First-principles data

RhCoPt2 (space group R-3m), (11-20) surface, 8.1 Å film | LDA | work function Φ 5.14 eV
Ga2AlAsTe3 (space group Cm), (010) surface, 10.2 Å film | PBEsol | computed lowest direct band-gap energy E_dir 0.629 eV
Ca-Ga-Al compound Ca₃Ga₄Al₂ (space group C2/m), neutral antisite Al on the Ca sublattice (Al_Ca) (12-fold site), vs. pure elements, 27 atoms/cell | PBEsol | formation enthalpy 2.46 eV
antifluorite Mg₂Si, Zr dopant on a Mg site (Zr_Mg), dopant: Zr, 2.5% | BEEF-vdW (remark: doubtful) | net spin magnetisation per cell 0.497 Bohr magnetons | max. atomic spin moment m_s 0.131 Bohr magnetons
Sc₁₀Sb₃Te₃ (space group P6̄2m), Bi dopant on a Sc site (Bi_Sc) (next to 3 Sb, 2 Sc and 3 Te), substitution level 1/20 | HSE06 | electronic density of states near the Fermi level (within about 0.4 eV) 0.573 states/eV per atom
SrRuSi₂ (strontium ruthenium silicide), (010)-oriented film, ~8 Å thick, indexed on the ordered crystal's axes, outermost Ru replaced by Fe | PBEsol | net magnetic moment μ 0.20 μB/atom
Ag-Ga-Sn compound Ag₁₂GaSn₃ (space group P4/mmm), neutral antisite Ag on the Sn sublattice (Ag_Sn) (site 1 of 2), vs. pure elements, 32 atoms/cell | OFR2 (remark: doubtful: it includes the strain energy of another functional's geometry) | formation enthalpy 0.11 eV
Ba-Mg-Au compound BaMgAu (space group P31m) | HSE06 | electronic density of states near the Fermi level (within about 0.4 eV) 0.593 states/eV per atom